| crystal | case | method | remark | result |
|---|---|---|---|---|
| a-InGaZnO (In:Ga:Zn = 3:1:2) | In atom (bonded to 5 O; to 6 O without the defect; 2.35 Å from the defect) at an O vacancy (charge +2; the missing O was bonded to 3 In and 1 Zn; nearest metals In at 2.4 Å, In at 2.4 Å, In at 2.4 Å, Zn at 2.9 Å and In at 3.2 Å) | LAK on r²SCAN geometries | such values missed their lab check, which had only other elements; a learned potential made the glass | quadrupole coupling C_Q of ¹¹⁵In -247 MHz |
| aqueous complex formation ([Cu(H₂O)₆]^2+ + C₆H₄NO₂^- = [Cu(C₆H₄NO₂)(H₂O)₄]^+ + 2 H₂O) | ligand, in any protonation state: picolinate | PBE0-D3(BJ)/SMD//B3LYP-D4 with no outer waters | the same calculation in ωB97M-V/SMD missed its lab check; the method's mean absolute error on like measurements is 8.8 log units | log10 of the binding constant at 25 °C 18.0 |
| reaction Ti(N(CH3)2)4* → Ti(N(CH3)2)3* + N(CH3)2* on Si-terminated C54-TiSi2(111) precovered with 8.8 Cl per nm² | periodic surface cell of 1.82 square nanometres | optB88-vdW//rev-vdW-DF2 | the same calculation in rev-vdW-DF2 missed its lab check on clean surfaces' barriers; the surface itself rearranges; an adsorbed state may be short-lived; only a state on top of the layer, and a chemisorbed one may have been missed; the layer rearranges into a higher form than its reference, and a lower one may exist; may include a further rebuilding of the surface; only an estimate, as no saddle converged | activation barrier from the adsorbed reactant 0.65 eV |
| H₂* + O* → OH* + H* on Ru(0001) predosed to 11.8 O per nm² | periodic surface cell of 1.02 square nanometres | optB88-vdW//rev-vdW-DF2 | the same calculation in rev-vdW-DF2 missed its lab check on clean surfaces' barriers; it binds differently on the clean surface | energy of the transition state less that on the clean surface, both relative to the gas 1.41 eV |
| an isolated pair of neutral B and C atoms | lowest electronic state found, relative to the separate atoms | scalar-relativistic PBE0 | not checked against measurements | interaction energy (0.05 Å apart) 6368.0 eV; interaction energy (0.07 Å apart) 4098.8 eV; interaction energy (0.1 Å apart) 2491.0 eV; interaction energy (0.125 Å apart) 1783.0 eV; interaction energy (0.15 Å apart) 1330.2 eV; interaction energy (0.2 Å apart) 795.1 eV |
| the gas-phase dissociative ionization e⁻ + Zn(OH)(hfac) → Zn(hfac) + OH⁺ + 2 e⁻ | hfac: hexafluoroacetylacetonato | B2GP-PLYP-D3(BJ)//ωB97X-D3(BJ) | not checked against measurements | thermochemical threshold energy at 0 K 17.01 eV |
| gas-phase reaction [Al(NHMe)3]2 → 2 Al(NHMe)3 | - | a collision-limit estimate on ωB97M(2)//PBE0-D3(BJ) | not checked against measurements | log10 of an upper bound on the high-pressure rate constant in s⁻¹ (200 °C) -4.0; log10 of an upper bound on the high-pressure rate constant in s⁻¹ (300 °C) 0.2; log10 of an upper bound on the high-pressure rate constant in s⁻¹ (400 °C) 3.2 |
| amorphous InGaO_x (In/Ga = 1/2) | Ga atom (bonded to 4 O; 2.23 Å from the defect) at an O vacancy (charge +2; the missing O was bonded to 1 In and 2 Ga; nearest metals Ga at 2.1 Å, In at 2.1 Å, Ga at 2.2 Å, Ga at 2.6 Å and Ga at 3.4 Å) | r2SCAN | such values missed their lab check; a learned potential made the glass; includes a lasting rearrangement of the glass | quadrupole coupling C_Q of ⁷¹Ga 26.5 MHz; field-gradient asymmetry η 0.35 |